Computed values

- Hf₂ZnC (R3̄m, no. 166): GGA-PBEsol bulk elastic modulus 132 GPa
- Mg₄IrPdGe₂ (P6̄m2, no. 187), Sn-for-Ge substitution (next to 3 Ir), 25% Sn: HSE density of states within about 0.4 eV of the Fermi energy 0.164 states/eV per atom
- hexagonal ZrO (P-62m): HSE (remark: doubtful: the average over energy may be far from the value at the Fermi level itself, and can even change the other way) density of states within about 0.4 eV of the Fermi energy 0.027 states/eV per atom
- Ti₄CoCu₃ (I4mm, no. 107), neutral Ti vacancy (site 1 of 3), 32-atom cell: r²SCAN average outward breathing displacement of the defect's nearest neighbours -0.092 angstrom, largest displacement magnitude among host-lattice atoms 0.313 angstrom
- ordered Sn₀.₈Ge₀.₂Te (110) (I4, no. 79), 13.9 Å film: r²SCAN ionization potential 4.56 eV
- Ti₆CSb₂ (111) (Fm3̄m, no. 225), 19.1 Å film: GGA-PBEsol E_vac − E_F 4.04 eV
- L21 Co₂MnGa: DFT-LDA density of states within about 0.4 eV of the Fermi energy 0.697 states/eV per atom, spin polarization near the Fermi level 65.30 %, maximum spin magnetic moment on a single atom 2.556 μB; vs experiment: ordered moment 3 μB (L21, for Mn)
- HfIr₄Al₃ (P4/mmm, no. 123), neutral Hf vacancy, 32-atom cell: r²SCAN average outward breathing displacement of the defect's nearest neighbours -0.063 angstrom, largest displacement magnitude among host-lattice atoms 0.167 angstrom
- TaFeSi (100) (Pnma, no. 62), 12.2 Å film: r2SCAN+rVV10 (remark: doubtful: it includes the strain energy of another functional's geometry) E_surf 3.35 J/m^2
- Pd₂AuCu₃ (110) (P4/mmm, no. 123), 8.6 Å film: r²SCAN E_surf 1.45 J/m^2
- Hf₂Ti₂Ni₄Si₃Ge (Cm, no. 8): GGA-PBEsol (remark: doubtful) hole effective mass (harmonic mean over directions) 0.880 m0
- Ca2Au3Sn2 (C2/m), neutral Sn vacancy (13-fold site), 42-atom cell: r²SCAN average outward breathing displacement of the defect's nearest neighbours 0.038 angstrom, largest displacement magnitude among host-lattice atoms 0.464 angstrom
- W4MnCr7Ge2Si2 (Fmm2): GGA-PBEsol volume 12.7 Å^3/atom
- Ru2CuAl3 (Pmma): GGA-PBEsol density of states within about 0.4 eV of the Fermi energy 0.541 states/eV per atom
- Cs4Cl3Br (Pm-3m), neutral Cl vacancy, 32-atom cell: r²SCAN average outward breathing displacement of the defect's nearest neighbours 0.061 angstrom, largest displacement magnitude among host-lattice atoms 0.064 angstrom
- Rh₂Pd₃, (0001)-oriented film, about 11 Å thick ({111} on the underlying cubic axes): HISS calculated band gap 0.00 eV
- PbHg₄Se₅ (100) (Imm2, no. 44), 8.8 Å film: DFT-LDA ionization potential 5.19 eV
- Au₄Ga₃ (Fmm2, no. 42): N12 density of states within about 0.4 eV of the Fermi energy 0.377 states/eV per atom
- IrGeSe (001) (P2₁, no. 4), 14.2 Å film: OFR2 E_vac − E_F 4.67 eV
- Sc4CuC2Sb (P-6m2), Pb substituting for Sb, 1 in 4: r2SCAN+rVV10 (remark: doubtful: the cells may differ in a second way, such as a distortion that only some of them made, so their differences needn't come from the stated change) ΔE_sub 0.38 eV
- HfZr6N7 (C2/m), neutral N vacancy (site 4 of 4), 28-atom cell, from the pure elements: HSE (remark: doubtful: it includes the strain energy of another functional's geometry) formation energy 3.23 eV
- Ba₂ScPd₄Sn₃ (P4̄m2, no. 115), neutral antisite Sc on the Pd sublattice (site 3 of 3), 30-atom cell: r²SCAN average outward breathing displacement of the defect's nearest neighbours 0.152 angstrom, largest displacement magnitude among host-lattice atoms 0.427 angstrom
- ZrTa₂ (P6₃/mmc, no. 194), Hf-for-Ta substitution (6-fold site), 1 in 24: HSE density of states within about 0.4 eV of the Fermi energy 1.312 states/eV per atom
- W₂Mo₂P₅As₃ (Cm, no. 8), neutral As vacancy (next to 2 Mo, 1 P and 1 W), 36-atom cell, from the pure elements: HSE (remark: doubtful: it includes the strain energy of another functional's geometry) formation energy 3.60 eV